hybrid DFT (HSE06) predicts that C on Si's site with added F near the interface of SiO2 on the polar faces of 4H-SiC (5.8 Å into the 4H-SiC from interface 1, the Si face, (0001), of 4H-SiC against SiO2) (remark: one site in one model; this method missed its lab check) has an isotropic C-13 hyperfine coupling of the atom with the most spin at charge state 0 of 103.1 MHz.